Computed values

RPBE run on regular Al-O bond near the interface of Al2O3 on GaN(0001), 1.6 Å into the amorphous Al2O3 from interface 1, the Ga face, (0001), of GaN against Al2O3, total charge 0, reaction: Al-O + H2O → Al-OH + H-O (remark: one path at one site in one model; the bonds that change differ from those named; a higher saddle may be missing; more than one step, with one saddle converged; not checked against measurements) finished: activation barrier in the forward direction = 1.24 eV, reverse barrier = 0.64 eV
RPBE on rescaled PBEsol geometries run on cobalt [Fm-3m, #225], self-supporting film (orientation (111), thickness 0.4 nm), 2 atomic layers, 300 K, current along [1-21] (remark: not checked against measurements) finished: ballistic electrical conductance per unit width with a rigid -0.2 eV shift of the Fermi level = 6.40 G₀/nm, ballistic electrical conductance per unit width with a rigid -0.1 eV shift of the Fermi level = 6.75 G₀/nm, ballistic electrical conductance per unit width with a rigid +0.1 eV shift of the Fermi level = 6.05 G₀/nm, ballistic electrical conductance per unit width with a rigid +0.2 eV shift of the Fermi level = 5.79 G₀/nm
PBEsol + harmonic transition-state theory on rescaled r²SCAN geometries and vibrations run on titanium mononitride [Fm-3m, #225], B interstitial migration, under 1 bar each of B2H6 and H2, as if the solution stayed dilute and no compound formed (remark: not checked against measurements) finished: log10 P (permeability in atoms/m/s, T = 100 °C) = -51.9, log10 P (permeability in atoms/m/s, T = 400 °C) = -16.4, log10 P (permeability in atoms/m/s, T = 800 °C) = 0.1
LAK on r²SCAN geometries run on gallium zinc oxide (amorphous, 5 Ga per 1 Zn), O atom (bonded to 3 Ga; 2.36 Å from the defect) at interstitial H (charge -1; as H on metal; nearest metals Ga at 1.6 Å, Ga at 2.4 Å, Ga at 2.9 Å, Ga at 3.0 Å and Zn at 3.1 Å) (remark: such values missed their lab check; a learned potential made the glass; usually not the lowest form at this charge; the sign means little, as η is near 1) finished: ¹⁷O C_Q = 5.69 MHz